Computed values

crystal; space group; case; theory; remark; result; expt.
SrB4S7; Pmn2_1; -; PBEsol; -; ΔE_f -0.78 eV per atom; -
rubidium(I) oxide(11-20) slab; R-3m; 10.7 Å thick layer; PBEsol; -; work function 2.20 eV; -
Pb3GeSn2(010) slab; Imm2; 13.9 Å thick layer; MACE-MPA-0 (machine-learned potential); -; specific surface energy 0.39 J m-2; -
Cd4Te3Se; P-43m; -; optB88-vdW; -; "Hill shear modulus 12.62 GPa; E_Hill 34.20 GPa; Γ-point frequency of the computational cell's topmost phonon branch 156.0 1/cm; ΔE_mix vs. F-43m CdTe and F-43m CdSe 9.000 meV/atom; Voigt-Reuss-Hill Poisson ratio ν_VRH 0.355; polycrystalline longitudinal sound velocity 3.215 km s⁻¹"; -
Ge3Si; R3m; Sb substituting for Ge (next to 1 Ge and 3 Si), 1 in 21; rSCAN; doubtful: it includes the strain energy of another functional's geometry; energy of substitution 1.07 eV; -
hafnium titanate; I-4m2; N dopant on an O site (next to 2 Hf and 1 Ti), 1/20 substitution; PBE; -; "unit-cell parameter a 3.936 Å; length of lattice vector c 10.15 Å; mean distance between the dopant and its 3 nearest neighbours 2.071 Å; per-atom volume change ΔV/V_0 0.728 %"; -
Ca2Be4AsP3; Cm; -; PBE; doubtful; electron effective mass 0.48 m0; -
CaPbZrTiO6; Pm; -; WC; -; atomic volume 13.4 Å^3/atom; -
Li2AuGe; F-43m; neutral Au antisite on the Li site (next to 4 Ge and 4 Li), 32 atoms per supercell, pure elements as reference; PBE; -; energy of formation 0.90 eV; -
hafnium zirconate; I4_1/a; Y dopant on a Zr site, 1/4 substitution; r²SCAN; -; "unit-cell parameter a 5.126 Å; length of lattice vector c 10.43 Å; mean distance between the dopant and its 4 nearest neighbours 2.273 Å; per-atom volume change ΔV/V_0 2.598 %"; -
molybdic anhydride-II; -; atomically thin sheet, 2-layer-thick film; r²SCAN+rVV10; -; EA 6.60 eV; MoO3 (Pnma): electron affinity 6.4 eV
ZrTiN2; R-3m; neutral Ti monovacancy, cell size N_atoms = 28; PBE; -; electronic density of states near the Fermi level (within about 0.4 eV) 0.297 states/eV per atom; -
BiSbSeTe2; R3m; atomically thin sheet, 2-layer-thick film; PET-OMAD-S+D3(BJ) (machine-learned potential); -; energy of cleavage 0.71 J m-2; -
Al2NP; R3m; -; PET-OMAD-S (machine-learned potential); -; "Hill shear modulus 58.16 GPa; E_Hill 149.3 GPa; single-crystal elastic constant C11 186.7 GPa; single-crystal elastic constant C12 69.47 GPa; single-crystal elastic constant C13 65.43 GPa; single-crystal elastic constant C33 270.8 GPa"; -
CdBiS2Br(100) slab; C2/m; 13.3 Å thick layer; MACE-MPA-0+D3(BJ) (machine-learned potential); -; specific surface energy 0.52 J m-2; -
Cu; -; (0001) film, about 14 Å thick, with Ag for the outermost Cu; PBEsol; -; "average nearest-neighbour interatomic distance 2.516 Å; vertical distance between the top and bottom atoms 12.88 Å; nearest-neighbor distance between a substituted site and the rest of the film 2.759 Å"; -